Computed values

crystal, symmetry, theory, "absorption cross section per particle volume (C_abs/V) for a small sphere immersed in water, 400 to 700 nm [μm²/μm³]", "absorption cross section per particle volume (C_abs/V) for a small sphere immersed in water, 700 to 1350 nm [μm²/μm³]"
Ru5Nb4Zr, P4/mmm, r2SCAN, 7.6, 5.5
Ta3W2Ru, P4/mmm, r2SCAN, 11, 4.1
Ir3Rh2Y2B4, Fmmm, r2SCAN, 15, 4.4
Au5Ag4Mg, P4/mmm, r2SCAN, 30, 1.8
NiHf2Si2, P4/mbm, r2SCAN, 13, 3.5
Ca4ScPd5, P4/mmm, r2SCAN, 39, 4.1
Ca2IrPt3Si4, P-4m2, r2SCAN, 24, 5.3
Ca3Co8B6, Fmmm, r2SCAN, 18, 5.8
Pt2Cu, Pnma, r2SCAN, 15, 2.6
Mo2Cr, P-3m1, r2SCAN, 8.2, 2.1
PdCoTi2, P4/mmm, r2SCAN, 13, 7.3
Co2ZrGe2, I4/mmm, r2SCAN, 13, 7.1
CaAg, Pnma, r2SCAN, 42, 4.9
IrRhFeW, I-4m2, r2SCAN, 7.7, 4.0
Ag4Pt3, C2/m, r2SCAN, 19, 4.3
Ag5Ni2La4, P2/m, r2SCAN, 22, 6.2
Au3Sr2, R-3m, r2SCAN, 38, 7.1
Al5Co2, P63/mmc, r2SCAN, 11, 4.3
ZnCu4La5, P4/mmm, r2SCAN, 22, 7.1
Al2Rh2Mg, P4/mbm, r2SCAN, 19, 7.2
Zn5PtIr, P4/mmm, r2SCAN, 20, 4.1
AlPtHo, Pnma, r2SCAN, 19, 5.0
SrIrAl5, P4/mmm, r2SCAN, 17, 5.5
Ni2LuGe2, I4/mmm, r2SCAN, 20, 7.5